Simulation summary

Calculations on HfMn2As2 [I4/mmm] (+1% biaxial strain in the (110) plane, other dimensions held) with DFT-r2SCAN yield a mean nearest-neighbour distance of 2.444 Å, a shortest Hf–neighbor distance in the first coordination shell of 3.080 Å and a first-shell Hf bond distance (max.) of 3.431 Å. Calculations on monoclinic Sn5Pb4Si [Cm, #8] with DFT-r2SCAN yield a volume of 36 Å3/atom.